First-principles data

* tungsten substituting for gallium near the interface of amorphous Al2O3 on amorphous InGa3Zn2O8, in the amorphous InGa3Zn2O8, 6.3 Å away from interface 1: HSE06 (remark: one site in one model; one charge is only metastable; the glass itself may hold the carrier; this method missed its lab check) (+2/+1) charge transition level above the a-InGa3Zn2O8 VBM 3.13 eV
* interstitial H near the interface of amorphous HfO2 on amorphous InGa3Zn2O8, 4.9 Å into the amorphous InGa3Zn2O8 from interface 1, bonded to 1 O at charge +1, bonded to 1 Ga + 1 Zn at charge -1: HISS (remark: one site in one model; one charge is only metastable; a charge may be bound only by the small cell; its depth differs with its charge; the same calculation in HSE06 missed its lab check) (+1/0) charge transition level above the a-InGa3Zn2O8 VBM 6.68 eV